PBEsol ΔSCF on r²SCAN+rVV10 geometries run on Ru(0001) surface with a monolayer of hydrogen adsorbed at fcc hollow sites, I atom (in a molecule with no bond to the surface; bonded to Hf; one of 4 alike) of intact adsorbed HfI4, adsorbate coverage of 0.99 per nm² (remark: not checked against measurements; a charge-transfer final state, so the main line may lie higher) finished: I 3d5/2 binding energy shift relative to I bonded to Hf in gas-phase HfI4 (work function of the adsorbate-free surface added) = -1.21 eV
RPBE ΔSCF on r²SCAN+rVV10 geometries run on pristine TiN(100), I atom (in I3Si; bonded to Si) of reacted SiI4 (split into I3Si (on Ti) and I (on Ti)), adsorbate coverage of 0.86 per nm² (remark: not checked against measurements; other products may be lower; a charge-transfer final state, so the main line may lie higher) finished: I 3d5/2 binding energy shift relative to I bonded to Si in gas-phase SiI4 (work function of the adsorbate-free surface added) = -3.65 eV
PBEsol ΔSCF on r²SCAN+rVV10 geometries run on pristine α-Al2O3(0001), I atom (bonded to Ti, and to Al of the surface; I-Ti 2.88 Å, I-surface Al 2.61 Å) of intact adsorbed TiI4, adsorbate coverage of 0.73 per nm² (remark: not checked against measurements; partly dissociated, with a bond stretched by over 18%; at best metastable, as a reacted form is lower) finished: core-level I 3d5/2 binding-energy shift (relative to I bonded to Ti in gaseous titanium tetraiodide) = -1.03 eV
RPBE ΔSCF on r²SCAN+rVV10 geometries run on uncovered (111) face of CoSi2 with a terminal silicon–cobalt–silicon trilayer, I atom (bonded to Si and Co of the surface; one of 2 alike) of reacted SiI4 (split into I2Si (on Co and Si) and 2 × I (on Co and Si)), adsorbate coverage of 0.91 per nm² (remark: not checked against measurements; other products may be lower) finished: I 3d5/2 binding energy shift relative to I bonded to Si in gas-phase SiI4 (work function of the adsorbate-free surface added) = -1.79 eV
HSE06 ΔSCF on r²SCAN+rVV10 geometries run on amorphous SiO2 surface at a coverage of 4.1 OH per nm², I atom (in a molecule with no bond to the surface; bonded to Si; one of 4 alike) of intact adsorbed SiI4, adsorbate coverage of 0.69 per nm² (remark: not checked against measurements; one small patch, and a learned potential made the glass; the surface is metastable, as it has a lower form) finished: ΔBE(I 3d5/2) vs. I bonded to Si in SiI4(g) = -0.67 eV
HSE06 ΔSCF on r²SCAN+rVV10 geometries run on clean anatase TiO2(101), I atom (bonded to Ti of the surface) of reacted SiH2I2 (split into H2ISi (on O and Ti) and I (on Ti)), adsorbate coverage of 0.86 per nm² (remark: not checked against measurements; other products may be lower) finished: ΔBE(I 3d5/2) vs. I bonded to Si in SiH2I2(g) = -2.72 eV
RPBE ΔSCF on r²SCAN+rVV10 geometries run on adsorbate-free Rh(111), I atom (bonded to Ti, and to 3 Rh of the surface; one of 3 alike) of intact adsorbed TiI4, adsorbate coverage of 1.01 per nm² (remark: not checked against measurements; partly dissociated, with a bond stretched by over 18%; at best metastable, as a reacted form is lower) finished: core-level I 3d5/2 binding-energy shift (relative to I bonded to Ti in gaseous titanium tetraiodide, after adding the adsorbate-free surface's work function) = -1.16 eV
RPBE ΔSCF on r²SCAN+rVV10 geometries run on adsorbate-free Co(0001), I atom (bonded to Si, and to 2 Co of the surface; one of 2 alike) of intact adsorbed SiH2I2, adsorbate coverage of 1.19 per nm² (remark: not checked against measurements; at best metastable, as a reacted form is lower) finished: I 3d5/2 binding energy shift relative to I bonded to Si in gas-phase SiH2I2 (work function of the adsorbate-free surface added) = -1.17 eV